Simulation summary

r2SCAN+rVV10 run on freestanding ZnO thin film with (0001) orientation and 6 cation layers derived from the wurtzite structure (P63mc), cell: 2×2, cell area: 36 Å², adsorbates per cell: 2 × (F⁻ on positive face + H⁺ on negative face) (remark: not checked against measurements) finished: mean Bader charge of the cations in cation layer 1 from the face the polarization points toward = 1.32 e, mean Bader charge of the cations in cation layer 2 from the face the polarization points toward = 1.27 e, mean Bader charge of the cations in cation layer 3 from the face the polarization points toward = 1.27 e, mean Bader charge of the cations in cation layer 4 from the face the polarization points toward = 1.27 e, mean Bader charge of the cations in cation layer 5 from the face the polarization points toward = 1.27 e, mean Bader charge of the cations in cation layer 6 from the face the polarization points toward = 1.26 e
ωB97M-V//ωB97X-D3(BJ) run on gaseous Hf(NH2)2, name: diamidohafnium (remark: the spin-orbit correction may lower a closed shell slightly too much) finished: ground-state multiplicity = 1
r2SCAN-D4//ωB97X-D3(BJ) run on gas-phase dissociative ionization e⁻ + AlMe2(NH3) → AlMe(NH3) + CH3⁺ + 2 e⁻ (remark: not checked against measurements) finished: 0 K thermochemical limit for the reaction = 12.55 eV
r2SCAN on r2SCAN+rVV10 geometries run on NH2/H-terminated Si(100)-(2×1) (one of each per dimer, all NH2 on the same side of the dimer row), intact adsorbed ZrCl4, coverage = 0.85/nm2 finished: vacuum level (VL) shift due to the adsorbate, referenced to the adsorbate-free surface = 1.38 eV
rev-vdW-DF2 run on reaction H2O* + O* → 2 OH* on Ru/Si-terminated CsCl-type RuSi(110) (remark: not checked against measurements) finished: surface reaction energy ΔE, each adsorbate in its own cell = -0.14 eV
r2SCAN+rVV10 run on bare (100) face of TiN, reaction RuO4 → RuO4* (between the inhibitors) at a full inhibitor layer of benzotriazole (bound by benzotriazole → C6H4N3* + ½ H2; 5.0 per nm²), less one molecule per cell,, 1.78 nm² supercell (remark: not checked against measurements; the top may be a constrained point on the way into the layer) finished: transition-state energy relative to the separated reactants = 0.15 eV
harmonic transition-state theory on rev-vdW-DF2 run on the reaction CHCHCHCHCHCC* → CCHCHCHCHCC* + H* on Mo(110) (remark: this method missed its lab check on barriers) finished: log10 k_fwd (s⁻¹) at 200 °C = 8.1, log10 k_fwd (s⁻¹) at 300 °C = 8.9, log10 k_fwd (s⁻¹) at 400 °C = 9.5, log10 of the reverse rate constant in s⁻¹ at 300 °C, per site at unit coverages = 5.6
harmonic transition-state theory on r2SCAN+rVV10//rev-vdW-DF2 run on H loss from CH2CH* to give CH2C* and H* on the N-terminated (10-11) facet of epsilon-TaN (remark: the same calculation in rev-vdW-DF2 missed its lab check on barriers) finished: log10 k_fwd (s⁻¹) at 200 °C = 2.8, log10 k_fwd (s⁻¹) at 300 °C = 4.7, log10 k_fwd (s⁻¹) at 400 °C = 6.1, log10 of the reverse rate constant in s⁻¹ at 300 °C, per site at unit coverages = 1.5
transition-state theory on rev-vdW-DF2//r2SCAN+rVV10 run on bare (001) face of TiSi2 in the C54 structure (Strukturbericht notation), reaction BuSH → C4H9S* + H* (by C-H scission; BuSH = butanethiol), 1.57 nm² slab cell, gas phase at 10 Pa (remark: this method missed its lab check on sticking probabilities; other bonds change too; the slab has a lower form; with estimated vibrations) finished: log10 of the rate constant from the adsorbed state in s⁻¹ at 250 °C = 4.1
a collision-limit estimate on ωB97M-V//PBE0-D3(BJ) run on the gas-phase reaction SnMe3(Me-amd) → SnMe2(Me-amd) + Me, Me-amd: N,N'-dimethylacetamidinato (remark: not checked against measurements) finished: upper limit of log10 k∞ (k∞ in s⁻¹) at 200 °C = -12.6, upper limit of log10 k∞ (k∞ in s⁻¹) at 300 °C = -7.1, upper limit of log10 k∞ (k∞ in s⁻¹) at 400 °C = -3.2
r2SCAN+rVV10 run on clean (110) surface of tungsten, etch step XeF2(g) → F (on 1 W) + XeF (on 3 W) (XeF2 breaking its Xe-F bond), 1.13 nm² surface cell finished: ZPVE correction to ΔE_rxn (product relative to separated reactants) = 0.00 eV
transition-state theory with Eckart tunneling on ωB97M-V//ωB97X-D3(BJ) run on gas-phase reaction Si(CH3)2(N(CH3)2)2 + cyclo[CH2SiH2CH2SiH2] → Si(CH3)2(N(CH3)2)(CH2SiH2CH2SiH2N(CH3)2), second reactant: a molecular model of a carbosilane ring of two Si; surface modeled: a low-k organosilicate (remark: not checked against measurements) finished: log10 P_rxn (per collision, T = 100 °C, high-pressure limit) = -28.9, log10 P_rxn (per collision, T = 200 °C, high-pressure limit) = -24.4, log10 P_rxn (per collision, T = 300 °C, high-pressure limit) = -21.5, log10 P_rxn (per collision, T = 400 °C, high-pressure limit) = -19.4